DFT-LDA gives Zr₂CS MAX phase (space group P6₃/mmc) (P = 2.5 GPa) a mean density of states in a window of roughly ±0.2 eV centred on EF of 0.190 states/eV per atom. AM05 predicts that tetragonal yttrium gallium nitride (YGaN₂) (space group P4/mmm) (with the lattice vectors of YInN₂) (remark: doubtful) has a mean density of states in a window of roughly ±0.2 eV centred on EF of 0.162 states/eV per atom.